First-principles data

formula	symmetry	system	method	remark	calculated electronic band gap [eV]
IrCo$_{5}$(10$\bar{1}$0) surface	P$\bar{6}$2m	3.8 Å film	DFT-r2SCAN	-	0.00
Ba$_{2}$Zn$_{2}$SiSn(11$\bar{2}$0) surface	P$\bar{6}$m2	9.0 Å film	DFT-PBEsol	doubtful: the gap is so narrow that the bands may be crossed or inverted	0.12
YScIn$_{2}$N$_{4}$(100) surface	I$\bar{4}$m2	11.8 Å film	vdW-DF3-opt1	-	0.84
AgCu$_{4}$Al$_{2}$	-	film, in (100) orientation,, about 8 Å thick (on the ordered crystal's own axes), with Ni for the outermost Ag	DFT-HSE06	-	0.00